DFT results

Task: estimate the DFT-r2SCAN result for vanadium hopping between interstitial positions in Ti2CN (I41/amd, tetragonal) (ordered phase of the alloy).
Answer: Bader charge of V in the lowest-energy configuration 1.12 e, m_V, lowest-energy state 0 μB, relaxation volume Ω_rel of the lowest-energy state 19.6 Å³, minimum V-N distance in the ground state 1.82 Å, minimum V-C distance in the ground state 1.86 Å and minimum V-Ti distance in the ground state 1.96 Å

Q: What does DFT-r2SCAN give for a vanadium substitutional on Si in titanium silicide TiSi2 (Cmcm, orthorhombic) (lowest-energy inequivalent site)?
A: The net Bader charge of vanadium is 0.55 e, the V magnetic moment is 0.46 μB, the relaxation volume is 3.3 Å³, the shortest V-Si interatomic distance is 2.54 Å and the shortest V-Ti interatomic distance is 2.61 Å.